DFT results

HfF₄ in the amorphous phase, ligand transfer F* + SOCl2 → Cl* + SOFCl, which hands Cl to a top Hf atom (originally bonded to 6 F), surface area of 1.39 nm² per cell by r²SCAN+rVV10 (remark: this method missed its lab check on barriers; a lower path may exist; one site of one small amorphous model; the barrier may be largely the molecule's release from another site) => E(TS) − E(adsorbed state) 0.74 eV, transition-state energy relative to the separated reactants -0.21 eV, reverse activation energy from the adsorbed products 0.14 eV, overall barrier including desorption (largest rise from any state to a later one) 1.08 eV
α-Al₂O₃(0001) hydroxylated to 15.3 bridging OH/nm², reaction O-H* + Sn(iPr)(NMe2)3 → O-Sn(iPr)(NMe2)2* + HNMe2 (first ligand exchange), in-plane supercell area of 1.37 nm² by HSE06-D3(BJ)//r²SCAN+rVV10 (remark: r2SCAN+rVV10 missed its lab check on barriers; the saddle may be that of another motion) => E_act (adsorbed reactants → TS) 0.77 eV, transition-state energy relative to the separated reactants -0.65 eV, reverse activation energy relative to the adsorbed products 0.03 eV
α-cristobalite SiO₂(101) with a single-silanol surface concentration of 4.9 × 10¹⁴ cm⁻², reaction O-BBr2* + H2O → O-BBr(OH)* + HBr (co-reactant's ligand exchange; following O-H* + BBr3 → O-BBr2* + HBr; the grafted B is bonded to one O of the surface), in-plane supercell area of 1.63 nm² by r²SCAN+rVV10 (remark: this method missed its lab check on barriers) => E_act (adsorbed reactants → TS) 0.43 eV, transition-state energy relative to the separated reactants -0.74 eV, reverse activation energy relative to the adsorbed products 0.28 eV, overall energy barrier including desorption (largest rise from any state to a subsequent one) 0.56 eV
Ge(111) with a full layer of H, one on each top Ge atom, etch step (*Ge)SiH2(OH) + H(g) → *Ge• + SiH3(OH)(g) (H• breaking the last Si-Ge back bond, from the Si side), surface area of 1.25 nm² per cell by r²SCAN+rVV10 (remark: this method missed its lab check on barriers; no saddle was found; semilocal DFT tends to lower or remove radicals' barriers) => ΔE‡ relative to the initial state 0.00 eV, overall barrier including desorption (largest rise from any state to a later one) 0.25 eV
Si(111), with one Br on each top Si atom, etch step (*Si)3SiBr + NH3(g) → (*Si)3Si(NH2) + HBr(g) (NH3 replacing Br), 1.15 nm² cell by RPBE//r²SCAN+rVV10 (remark: r2SCAN+rVV10 missed its lab check on barriers) => E_act (adsorbed reactants → TS) 2.12 eV, transition-state energy relative to the separated reactants 2.16 eV, reverse activation energy relative to the adsorbed products 1.85 eV, overall energy barrier (largest increase from any state to a subsequent one, including desorption) 2.16 eV
clean Ta(110), reaction InMe3 → InMe2* + Me* (dissociative adsorption), A = 1.23 nm² per surface cell by r²SCAN+rVV10 (remark: this method missed its lab check on barriers) => barrier height referenced to the adsorbed state 0.01 eV, transition-state energy relative to the separated reactants -2.55 eV, barrier for the reverse reaction 1.05 eV
(0001) surface of β-Si₃N₄ terminated by NH₂ (6.0 nm⁻²) and NH (6.0 nm⁻²), etch step (*N)SiF3 + COF2(g) → *N(COF) + SiF4(g) (COF2 breaking the last Si-N back bond; once the site has reacted with 2 HF; the site also has a dative bond), simulation cell of 1.50 nm² by RPBE//r²SCAN+rVV10 (remark: r2SCAN+rVV10 missed its lab check on barriers; a higher saddle may lie on the way; a lower path may exist; other bonds change too; the reference surface relaxed to a lower form; the saddle covers only a later part of the step) => E_act (adsorbed reactants → TS) 2.66 eV, transition-state energy relative to the separated reactants 2.74 eV, overall energy barrier (largest increase from any state to a subsequent one, including desorption) 2.74 eV
adsorbate-free m-HfO₂(001), etch step Br2(g) → Br (on 1 Hf and 1 O) + Br (on 2 Hf), with the surface's Hf-O formed, and Hf-O parted (Br2 breaking its Br-Br bond), surface area of 1.06 nm² per cell by rev-vdW-DF2//r²SCAN+rVV10 (remark: not checked against measurements; a higher saddle may lie on the way; the saddle covers only a later part of the step; the surface is metastable, as it has a lower form) => E(TS) − E(adsorbed state) 0.59 eV, transition-state energy relative to the separated reactants -0.75 eV
clean Cu(110), etch step CH3F(g) → CH3 (on 2 Cu) + F (on 2 Cu) (CH3F breaking its C-F bond), surface area of 1.08 nm² per cell by RPBE//r²SCAN+rVV10 (remark: not checked against measurements; its electronic state is in doubt) => E(TS) − E(adsorbed state) 1.33 eV, transition-state energy relative to the separated reactants 1.50 eV, reverse activation barrier, Ea,rev 1.80 eV, overall activation energy, taken as the largest climb from any state to a later one 1.50 eV
hydroxylated wurtzite ZnO(101̄0) with 3.0 terminal OH, 3.0 bridging OH and 3.0 H₂O per nm², reaction O-H* + Hf(NMe2)4 → O-Hf(NMe2)3* + HNMe2 (first ligand exchange), A = 1.34 nm² per surface cell by RPBE//r²SCAN+rVV10 (remark: r2SCAN+rVV10 missed its lab check on barriers; a barrierless path may exist) => barrier height referenced to the adsorbed state -0.04 eV, transition-state energy relative to the separated reactants 0.92 eV, reverse activation energy from the adsorbed products 0.34 eV
glassy ZrO₂, reaction Zr-O + H2S → Zr-SH + H-O of one molecule with one Zr-O bond, for one 2.23 Å bond chosen for a low-energy transition state, attacked Zr bonded to 6 O, leaving O bonded to 4 Zr at 96°, 100° and 121° to that bond by r²SCAN+rVV10 (remark: barely checked against measurements; a learned potential made the glass; other bonds change too; probably about 0.2 eV too low, to judge by coupled cluster on molecules; the search is unsure in glasses with a metal; includes the molecule's move from another atom, where it may react more easily; the attacked bond doesn't fully break) => Ea (from the molecule's lowest state next to the bond) 0.18 eV
fluorinated bixbyite In2O3(111), with 3.4 F per nm², ligand transfer F* + Si(CH3)3(NMe2) → NMe2* + SiF(CH3)3, which hands NMe2 to a top In atom (originally bonded to 3 O and 3 F), 1.78 nm² cell by HSE06-D3(BJ)//r²SCAN+rVV10 (remark: r2SCAN+rVV10 missed its lab check on barriers; a higher saddle may lie on the way; the barrier may be largely the molecule's release from another site; the reagent may bind far more strongly at the surface's O) => E(TS) − E(adsorbed state) 1.76 eV
clean (110)-oriented GaSb surface, reaction AsH3(g) → AsH2* + H* (dissociative adsorption; AsH2 goes to the Ga atom and H to the Sb atom) at two bonded surface atoms (bare Ga and bare Sb), A = 1.58 nm² per surface cell by HSE06-D3(BJ)//r²SCAN+rVV10 (remark: r2SCAN+rVV10 missed its lab check on barriers) => barrier height referenced to the adsorbed state 1.15 eV, transition-state energy relative to the separated reactants 0.33 eV, barrier for the reverse reaction 0.71 eV
glassy SnO₂, reaction Sn-O + H2O → Sn-OH + H-O of one molecule with one Sn-O bond, scission of a representative 2.04 Å bond, with 7 O around the attacked tin and 3 Sn around the leaving oxygen, whose other bonds lie 109° and 133° from it by r²SCAN+rVV10 (remark: barely checked against measurements; a learned potential made the glass; other bonds change too; probably about 0.2 eV too low, to judge by coupled cluster on molecules; the search is unsure in glasses with a metal; includes the molecule's move from another atom, where it may react more easily) => Ea (from the molecule's lowest state next to the bond) 1.69 eV
AlN(101̄0) with each surface Al terminated by one F and each surface N by one H, etch step *Al + *NH2 + HF(g) → *Al-F + NH3(g) (HF turning NH2 into NH3; once the site has reacted with 1 HF), simulation cell of 0.93 nm² by HSE06-D3(BJ)//r²SCAN+rVV10 (remark: not checked against measurements; a higher saddle may lie on the way; the saddle covers only a later part of the step) => E_act (adsorbed reactants → TS) 0.18 eV, transition-state energy relative to the separated reactants -0.33 eV, overall energy barrier (largest increase from any state to a subsequent one, including desorption) 1.13 eV
clean rutile TiO₂(110) surface, ligand transfer O* + COF2 → O-COF* + F*, which hands F to a top Ti atom (originally bonded to 5 O), surface area of 1.15 nm² per cell by ωB97M-V//r²SCAN+rVV10 (remark: not checked against measurements; sensitive to the slab's thickness) => E(TS) − E(adsorbed state) 0.97 eV, transition-state energy relative to the separated reactants -0.31 eV, reverse activation barrier, Ea,rev 2.21 eV
β-ZrF4(100), ligand transfer F* + SiBr4 → Br* + SiFBr3, which hands Br to a top Zr atom (originally bonded to 6 F), 1.54 nm² cell by RPBE//r²SCAN+rVV10 (remark: r2SCAN+rVV10 missed its lab check on barriers) => E(TS) − E(adsorbed state) 1.17 eV, transition-state energy relative to the separated reactants 1.88 eV, reverse activation energy from the adsorbed products 1.16 eV, overall barrier including desorption (largest rise from any state to a later one) 1.88 eV